Within HSE, triclinic Pd$_{2}$ZnKF$_{8}$ [P-1] is found to have a calculated bandgap energy of 0.58 eV.
trigonal IrRuBaO$_{6}$ [P312] was studied in r²SCAN, where its avg. Bader charge (Ba) equals 1.71 e, its avg. Bader charge (Ru) equals 2.09 e, its avg. Bader charge (Ir) equals 2.04 e and its avg. Bader charge (O) equals -0.97 e.
cubic GaNiCoTa [F-43m] was studied in r²SCAN, where its plasma energy equals 1.48 eV, its square root of the mean-square Fermi velocity equals 1.61 ×10⁵ m/s and its ρ$_{0λ}$ product equals 44.7 ×10⁻¹⁶ Ω m².
Na3Al(HPO4)(PO4)(OH) [C2/m] was studied in r²SCAN, where its conduction-band effective mass equals 0.53 m_0.